Relaxed structures from a DFT study of Ti(CH3)2Cp2 adsorbed on Si/Ti-terminated C54-TiSi2(131) (axes a < b < c)

They can include metastable forms and reference structures, such as a clean host or a free molecule. Learned potentials proposed many of the starting structures, and made any amorphous part.

A slab (C12H16Si80Ti41), relaxed in rev-vdW-DF2 with the first 60 atoms held:
149
Lattice="15.1954 0 0 -5.8496 12.1247 0 0 0 27.5" pbc="T T F"
Si 11.738 0.119 6.04
Si 14.413 0.924 6
Ti 1.853 1.734 6.02
Si 4.489 2.544 6.04
Si 7.165 3.349 6
Ti 9.801 4.159 6.02
Si 12.437 4.969 6.04
Si -0.084 5.774 6
Ti 2.553 6.584 6.02
Si 5.189 7.394 6.04
Si 7.864 8.199 6
Ti 10.5 9.009 6.02
Si -2.059 9.819 6.04
Si 0.616 10.623 6
Ti 3.252 11.434 6.02
Si 3.791 0.17 6.575
Ti 6.427 0.98 6.595
Si 9.063 1.79 6.615
Si 11.738 2.595 6.575
Ti -0.821 3.405 6.595
Si 1.815 4.215 6.615
Si 4.49 5.019 6.575
Ti 7.126 5.83 6.595
Si 9.763 6.64 6.615
Si -2.758 7.444 6.575
Ti -0.122 8.255 6.595
Si 2.514 9.065 6.615
Si 5.189 9.869 6.575
Ti 7.826 10.679 6.595
Si -4.734 11.49 6.615
Si 10.264 0.332 8.302
Ti 12.9 1.142 8.322
Si 0.341 1.952 8.342
Si 3.016 2.757 8.302
Ti 5.652 3.567 8.322
Si 8.288 4.377 8.342
Si 10.963 5.181 8.302
Ti -1.596 5.992 8.322
Si 1.04 6.802 8.342
Si 3.715 7.606 8.302
Ti 6.351 8.417 8.322
Si 8.988 9.227 8.342
Si -3.533 10.031 8.302
Ti -0.897 10.842 8.322
Si 1.74 11.652 8.342
Ti 2.279 0.388 8.898
Si 4.915 1.198 8.918
Si 7.59 2.002 8.878
Ti 10.226 2.812 8.898
Si 12.862 3.623 8.918
Si 0.342 4.427 8.878
Ti 2.978 5.237 8.898
Si 5.614 6.048 8.918
Si 8.289 6.852 8.878
Ti 10.925 7.662 8.898
Si -1.634 8.473 8.918
Si 1.041 9.277 8.878
Ti 3.677 10.087 8.898
Si 6.313 10.898 8.918
Si 8.988 11.702 8.878
Si 14.051 2.151 10.625
Si 6.801 4.575 10.616
Si -0.436 7.01 10.619
Si 7.496 9.435 10.627
Si 0.249 11.86 10.63
Ti 8.721 0.562 10.691
Si 11.368 1.382 10.696
Ti 1.474 2.973 10.685
Si 4.117 3.8 10.682
Ti 9.429 5.405 10.651
Si 12.083 6.223 10.661
Ti 2.176 7.829 10.682
Si 4.815 8.661 10.682
Ti 10.119 10.251 10.68
Si -2.438 11.077 10.691
Si 3.451 1.442 11.18
Ti 6.076 2.209 11.21
Si 11.391 3.873 11.213
Ti -1.156 4.633 11.189
Si 4.151 6.296 11.169
Ti 6.761 7.056 11.167
Si -3.106 8.723 11.198
Ti -0.469 9.485 11.196
Si 4.845 11.157 11.177
Ti 7.474 11.906 11.229
Si 0.725 0.603 11.289
Si 8.681 3.052 11.304
Si 1.429 5.463 11.269
Si 9.374 7.885 11.278
Si 2.119 10.318 11.27
Si 10.731 6.4 12.793
Ti 12.539 2.38 12.894
Si 2.761 3.989 12.912
Ti 5.274 4.809 12.881
Si 7.86 5.581 12.913
Ti -1.955 7.22 12.861
Si 3.458 8.848 12.906
Ti 5.964 9.677 12.888
Si -3.783 11.231 12.93
Ti -1.277 12.075 12.892
Si 7.173 0.743 12.983
Si 10 1.603 12.953
Si -0.084 3.16 12.977
Si 0.62 8.014 12.973
Si 8.585 10.419 12.986
Ti 1.956 1.636 13.445
Ti 2.659 6.498 13.436
Si 7.85 8.024 13.407
Ti 3.351 11.356 13.44
Si 14.497 0.783 13.504
Si 4.622 2.396 13.519
Si 7.208 3.199 13.498
Si 12.672 4.809 13.495
Si 0.012 5.636 13.487
Si 5.331 7.255 13.512
Si -1.87 9.651 13.517
Si 0.693 10.481 13.484
Si 6.01 12.116 13.531
Ti 9.888 4.127 13.581
Ti 10.588 8.871 13.564
H 9.324 5.546 15.13
H 9.664 7.782 15.182
H 10.929 4.694 15.547
H -3.691 7.893 15.459
C 9.909 4.957 15.88
C 10.495 8.089 15.862
H 9.341 4.074 16.218
H 7.297 5.941 16.218
H 10.377 9.134 16.199
H -2.205 6.112 16.288
H 7.882 8.536 16.521
C 7.729 6.393 17.11
C -2.686 6.171 17.265
C 8.041 7.762 17.269
Ti 10.123 6.548 17.411
H 11.94 4.046 17.651
H -2.578 8.351 17.744
C 11.948 5.083 17.976
C -2.891 7.349 18.027
C 8.072 5.721 18.315
H 7.965 4.655 18.504
C 8.589 7.942 18.567
H 8.939 8.882 18.987
C 11.377 5.587 19.169
C 8.578 6.683 19.221
C 11.602 6.995 19.201
H 10.872 4.999 19.93
H 11.293 7.674 19.991
H 8.916 6.49 20.234

A slab (C12H16Si80Ti41), relaxed in rev-vdW-DF2 with the first 60 atoms held:
149
Lattice="15.1954 0 0 -5.8496 12.1247 0 0 0 27.5" pbc="T T F"
Si 11.738 0.119 6.04
Si 14.413 0.924 6
Ti 1.853 1.734 6.02
Si 4.489 2.544 6.04
Si 7.165 3.349 6
Ti 9.801 4.159 6.02
Si 12.437 4.969 6.04
Si -0.084 5.774 6
Ti 2.553 6.584 6.02
Si 5.189 7.394 6.04
Si 7.864 8.199 6
Ti 10.5 9.009 6.02
Si -2.059 9.819 6.04
Si 0.616 10.623 6
Ti 3.252 11.434 6.02
Si 3.791 0.17 6.575
Ti 6.427 0.98 6.595
Si 9.063 1.79 6.615
Si 11.738 2.595 6.575
Ti -0.821 3.405 6.595
Si 1.815 4.215 6.615
Si 4.49 5.019 6.575
Ti 7.126 5.83 6.595
Si 9.763 6.64 6.615
Si -2.758 7.444 6.575
Ti -0.122 8.255 6.595
Si 2.514 9.065 6.615
Si 5.189 9.869 6.575
Ti 7.826 10.679 6.595
Si -4.734 11.49 6.615
Si 10.264 0.332 8.302
Ti 12.9 1.142 8.322
Si 0.341 1.952 8.342
Si 3.016 2.757 8.302
Ti 5.652 3.567 8.322
Si 8.288 4.377 8.342
Si 10.963 5.181 8.302
Ti -1.596 5.992 8.322
Si 1.04 6.802 8.342
Si 3.715 7.606 8.302
Ti 6.351 8.417 8.322
Si 8.988 9.227 8.342
Si -3.533 10.031 8.302
Ti -0.897 10.842 8.322
Si 1.74 11.652 8.342
Ti 2.279 0.388 8.898
Si 4.915 1.198 8.918
Si 7.59 2.002 8.878
Ti 10.226 2.812 8.898
Si 12.862 3.623 8.918
Si 0.342 4.427 8.878
Ti 2.978 5.237 8.898
Si 5.614 6.048 8.918
Si 8.289 6.852 8.878
Ti 10.925 7.662 8.898
Si -1.634 8.473 8.918
Si 1.041 9.277 8.878
Ti 3.677 10.087 8.898
Si 6.313 10.898 8.918
Si 8.988 11.702 8.878
Si 14.045 2.159 10.631
Si 6.803 4.576 10.624
Si -0.447 7 10.617
Ti 2.181 7.828 10.646
Si 7.511 9.434 10.62
Si 0.247 11.861 10.627
Ti 8.722 0.552 10.677
Si 11.358 1.376 10.691
Ti 1.472 2.986 10.691
Si 4.118 3.807 10.697
Ti 9.422 5.398 10.685
Si 12.066 6.225 10.682
Si 4.837 8.646 10.659
Ti 10.124 10.253 10.683
Si -2.434 11.086 10.683
Si 3.447 1.456 11.179
Ti 6.075 2.207 11.229
Si 11.399 3.866 11.18
Ti -1.172 4.633 11.211
Si 4.142 6.298 11.214
Ti 6.791 7.058 11.189
Si -3.096 8.72 11.17
Ti -0.486 9.482 11.166
Si 4.84 11.147 11.199
Ti 7.477 11.909 11.198
Si 0.72 0.618 11.271
Si 8.672 3.028 11.288
Si 1.433 5.476 11.301
Si 9.376 7.888 11.27
Si 2.125 10.311 11.271
Si 3.472 8.826 12.781
Si 10.009 1.53 12.927
Ti 12.517 2.372 12.893
Ti 5.29 4.804 12.893
Si 10.71 6.414 12.911
Ti -1.972 7.232 12.884
Si 0.616 8.007 12.905
Ti 5.989 9.641 12.862
Si -3.788 11.273 12.907
Ti -1.28 12.1 12.89
Si 7.189 0.722 12.98
Si -0.078 3.165 12.984
Si 2.75 4.031 12.956
Si 7.864 5.585 12.978
Si 8.564 10.438 12.974
Ti 1.952 1.657 13.44
Ti 9.903 4.06 13.445
Ti 10.606 8.923 13.436
Si 0.618 10.445 13.405
Si 14.487 0.779 13.486
Si 4.609 2.417 13.53
Si 7.249 3.21 13.504
Si 12.57 4.818 13.519
Si -0.035 5.621 13.495
Si 5.43 7.231 13.497
Si 7.962 8.061 13.487
Si -1.913 9.68 13.51
Si 6.071 12.07 13.518
Ti 2.638 6.555 13.584
Ti 3.334 11.296 13.569
H 3.714 9.874 15.148
H 3.612 7.554 15.287
H 1.762 7.741 15.34
H 2.255 10.946 15.569
C 2.679 7.423 15.875
C 3.245 10.574 15.889
H 0.141 9.345 16.157
H 3.945 11.382 16.154
H 2.601 6.398 16.276
H 5.823 9.42 16.257
H 5.178 6.878 16.814
C 5.365 9.068 17.181
C 0.577 9.311 17.155
Ti 2.961 8.993 17.422
C 5.018 7.729 17.472
H 1.072 11.455 17.544
H 0.494 7.136 17.659
C 0.772 8.148 17.943
C 1.077 10.42 17.878
C 5.01 9.868 18.302
H 5.14 10.945 18.383
C 4.427 7.697 18.761
C 1.405 8.534 19.146
C 1.6 9.946 19.105
H 4.049 6.813 19.268
C 4.45 9.019 19.283
H 2.047 10.557 19.884
H 1.689 7.874 19.961
H 4.09 9.322 20.262

A slab (C12H16Si80Ti41), relaxed in rev-vdW-DF2 with the first 60 atoms held:
149
Lattice="15.1954 0 0 -5.8496 12.1247 0 0 0 27.5" pbc="T T F"
Si 11.738 0.119 6.04
Si 14.413 0.924 6
Ti 1.853 1.734 6.02
Si 4.489 2.544 6.04
Si 7.165 3.349 6
Ti 9.801 4.159 6.02
Si 12.437 4.969 6.04
Si -0.084 5.774 6
Ti 2.553 6.584 6.02
Si 5.189 7.394 6.04
Si 7.864 8.199 6
Ti 10.5 9.009 6.02
Si -2.059 9.819 6.04
Si 0.616 10.623 6
Ti 3.252 11.434 6.02
Si 3.791 0.17 6.575
Ti 6.427 0.98 6.595
Si 9.063 1.79 6.615
Si 11.738 2.595 6.575
Ti -0.821 3.405 6.595
Si 1.815 4.215 6.615
Si 4.49 5.019 6.575
Ti 7.126 5.83 6.595
Si 9.763 6.64 6.615
Si -2.758 7.444 6.575
Ti -0.122 8.255 6.595
Si 2.514 9.065 6.615
Si 5.189 9.869 6.575
Ti 7.826 10.679 6.595
Si -4.734 11.49 6.615
Si 10.264 0.332 8.302
Ti 12.9 1.142 8.322
Si 0.341 1.952 8.342
Si 3.016 2.757 8.302
Ti 5.652 3.567 8.322
Si 8.288 4.377 8.342
Si 10.963 5.181 8.302
Ti -1.596 5.992 8.322
Si 1.04 6.802 8.342
Si 3.715 7.606 8.302
Ti 6.351 8.417 8.322
Si 8.988 9.227 8.342
Si -3.533 10.031 8.302
Ti -0.897 10.842 8.322
Si 1.74 11.652 8.342
Ti 2.279 0.388 8.898
Si 4.915 1.198 8.918
Si 7.59 2.002 8.878
Ti 10.226 2.812 8.898
Si 12.862 3.623 8.918
Si 0.342 4.427 8.878
Ti 2.978 5.237 8.898
Si 5.614 6.048 8.918
Si 8.289 6.852 8.878
Ti 10.925 7.662 8.898
Si -1.634 8.473 8.918
Si 1.041 9.277 8.878
Ti 3.677 10.087 8.898
Si 6.313 10.898 8.918
Si 8.988 11.702 8.878
Si 14.045 2.16 10.627
Si 6.798 4.585 10.63
Si -0.445 7.001 10.625
Si 7.5 9.425 10.616
Si 0.262 11.859 10.62
Ti 8.725 0.554 10.682
Si 11.363 1.386 10.682
Ti 1.473 2.977 10.68
Si 4.111 3.802 10.692
Ti 9.42 5.412 10.691
Si 12.067 6.233 10.696
Ti 2.173 7.823 10.685
Si 4.816 8.65 10.682
Ti 10.128 10.254 10.651
Si -2.414 11.073 10.662
Si 3.443 1.448 11.198
Ti 6.079 2.21 11.197
Si 11.394 3.882 11.177
Ti -1.173 4.631 11.229
Si 4.15 6.291 11.18
Ti 6.775 7.058 11.21
Si -3.105 8.723 11.214
Ti -0.458 9.483 11.191
Si 4.849 11.146 11.169
Ti 7.46 11.906 11.165
Si 0.729 0.61 11.276
Si 8.668 3.043 11.27
Si 1.424 5.453 11.289
Si 9.38 7.902 11.304
Si 2.127 10.313 11.27
Si -3.766 11.25 12.793
Si 10.007 1.573 12.906
Ti 12.513 2.402 12.887
Si 2.765 3.957 12.93
Ti 5.271 4.801 12.892
Ti -1.958 7.231 12.895
Si 3.461 8.839 12.912
Ti 5.973 9.659 12.881
Si 8.558 10.431 12.911
Ti -1.257 12.07 12.862
Si 7.168 0.739 12.973
Si -0.062 3.145 12.987
Si 7.872 5.593 12.983
Si 10.698 6.454 12.953
Si 0.616 8.01 12.978
Si 14.4 0.75 13.4
Ti 9.9 4.082 13.439
Ti 2.655 6.486 13.445
Ti 3.358 11.348 13.436
Si 4.678 2.377 13.518
Si 7.241 3.206 13.484
Si 12.558 4.841 13.531
Si 0.001 5.634 13.504
Si 5.321 7.246 13.519
Si 7.906 8.049 13.497
Si -1.827 9.66 13.499
Si 0.711 10.486 13.487
Si 6.031 12.105 13.511
Ti 1.941 1.596 13.564
Ti 10.584 8.977 13.583
H 10.015 10.399 15.124
H 1.02 0.496 15.174
H 2.855 0.616 15.48
H -3.584 9.546 15.571
C 1.838 0.812 15.865
C -4.609 9.812 15.886
H 1.711 1.86 16.193
H 10.012 8.93 16.217
H 7.968 10.761 16.196
H 14.389 1.241 16.438
H -1.549 10.898 16.357
C 8.385 11.239 17.082
C 14.539 0.488 17.209
C -2.044 10.986 17.324
Ti -4.424 11.408 17.416
H -2.662 8.881 17.746
H 3.946 1.049 17.758
C -2.639 9.925 18.049
C 3.609 0.059 18.056
C 8.713 10.601 18.309
C -0.132 0.706 18.51
H 8.609 9.54 18.526
H 0.209 1.658 18.91
C -3.221 10.465 19.22
C 9.197 11.591 19.198
C -2.972 11.869 19.225
H 2.566 0.447 19.992
H -3.75 9.903 19.985
H 9.522 11.427 20.221

A slab (C12H16Si80Ti41), relaxed in rev-vdW-DF2 with the first 60 atoms held:
149
Lattice="15.1954 0 0 -5.8496 12.1247 0 0 0 27.5" pbc="T T F"
Si 11.738 0.119 6.04
Si 14.413 0.924 6
Ti 1.853 1.734 6.02
Si 4.489 2.544 6.04
Si 7.165 3.349 6
Ti 9.801 4.159 6.02
Si 12.437 4.969 6.04
Si -0.084 5.774 6
Ti 2.553 6.584 6.02
Si 5.189 7.394 6.04
Si 7.864 8.199 6
Ti 10.5 9.009 6.02
Si -2.059 9.819 6.04
Si 0.616 10.623 6
Ti 3.252 11.434 6.02
Si 3.791 0.17 6.575
Ti 6.427 0.98 6.595
Si 9.063 1.79 6.615
Si 11.738 2.595 6.575
Ti -0.821 3.405 6.595
Si 1.815 4.215 6.615
Si 4.49 5.019 6.575
Ti 7.126 5.83 6.595
Si 9.763 6.64 6.615
Si -2.758 7.444 6.575
Ti -0.122 8.255 6.595
Si 2.514 9.065 6.615
Si 5.189 9.869 6.575
Ti 7.826 10.679 6.595
Si -4.734 11.49 6.615
Si 10.264 0.332 8.302
Ti 12.9 1.142 8.322
Si 0.341 1.952 8.342
Si 3.016 2.757 8.302
Ti 5.652 3.567 8.322
Si 8.288 4.377 8.342
Si 10.963 5.181 8.302
Ti -1.596 5.992 8.322
Si 1.04 6.802 8.342
Si 3.715 7.606 8.302
Ti 6.351 8.417 8.322
Si 8.988 9.227 8.342
Si -3.533 10.031 8.302
Ti -0.897 10.842 8.322
Si 1.74 11.652 8.342
Ti 2.279 0.388 8.898
Si 4.915 1.198 8.918
Si 7.59 2.002 8.878
Ti 10.226 2.812 8.898
Si 12.862 3.623 8.918
Si 0.342 4.427 8.878
Ti 2.978 5.237 8.898
Si 5.614 6.048 8.918
Si 8.289 6.852 8.878
Ti 10.925 7.662 8.898
Si -1.634 8.473 8.918
Si 1.041 9.277 8.878
Ti 3.677 10.087 8.898
Si 6.313 10.898 8.918
Si 8.988 11.702 8.878
Si 14.051 2.152 10.619
Si 6.802 4.584 10.629
Si -0.441 7.012 10.626
Si 7.504 9.437 10.623
Si 0.248 11.851 10.623
Ti 8.718 0.555 10.675
Si 11.362 1.38 10.695
Ti 1.476 2.978 10.676
Si 4.12 3.808 10.683
Ti 9.43 5.406 10.672
Si 12.059 6.223 10.691
Ti 2.178 7.83 10.677
Si 4.823 8.658 10.682
Ti 10.123 10.247 10.682
Si -2.433 11.074 10.68
Si 3.45 1.444 11.17
Ti 6.068 2.2 11.177
Si 11.387 3.864 11.219
Ti -1.153 4.634 11.165
Si 4.153 6.303 11.175
Ti 6.777 7.065 11.209
Si -3.097 8.714 11.173
Ti -0.475 9.483 11.208
Si 4.841 11.153 11.188
Ti 7.465 11.915 11.236
Si 0.72 0.613 11.278
Si 8.7 3.041 11.271
Si 1.431 5.467 11.263
Si 9.368 7.879 11.287
Si 2.12 10.314 11.273
Si 9.979 1.588 12.932
Ti 12.552 2.37 12.885
Si 2.763 3.995 12.903
Ti 5.268 4.82 12.883
Si 7.866 5.583 12.946
Si 10.718 6.386 12.915
Ti -1.971 7.226 12.879
Si 3.462 8.843 12.903
Ti 5.976 9.669 12.891
Si -3.788 11.268 12.906
Ti -1.276 12.085 12.884
Si 7.172 0.749 12.988
Si -0.085 3.168 12.967
Si 0.628 8.014 12.965
Si 8.577 10.431 12.972
Ti 1.958 1.651 13.438
Si 7.159 3.186 13.369
Ti 2.656 6.498 13.439
Ti 10.605 8.915 13.43
Ti 3.336 11.348 13.439
Si 14.511 0.795 13.495
Si 4.634 2.404 13.519
Si 12.691 4.807 13.452
Si 0.006 5.633 13.473
Si 5.342 7.255 13.529
Si 7.942 8.064 13.517
Si -1.929 9.668 13.516
Si 0.68 10.487 13.477
Si 5.971 12.118 13.539
Ti 9.828 4.08 13.764
C 8.862 4.937 15.792
C 10.267 5.232 15.846
H 8.059 5.665 15.76
C 10.018 2.929 15.926
C 8.709 3.512 15.869
C 10.974 3.988 15.934
H 10.715 6.222 15.871
H 10.242 1.87 16.004
H 7.77 2.973 15.956
H 12.048 3.873 16.016
H 8.651 7.139 17.706
H 6.758 5.211 17.807
Ti 9.66 4.261 17.978
H 10.296 1.652 18.291
H 12.246 3.55 18.283
H 12.202 5.334 18.279
H 8.516 1.766 18.358
C 8.595 6.336 18.438
C 7.598 5.32 18.489
C 9.455 2.24 18.691
C 11.697 4.429 18.657
C 9.502 6.111 19.499
C 7.893 4.476 19.586
H 10.388 6.7 19.718
H 9.492 2.197 19.788
H 11.757 4.435 19.754
H 7.33 3.597 19.884
C 9.071 4.96 20.204
H 9.586 4.497 21.041
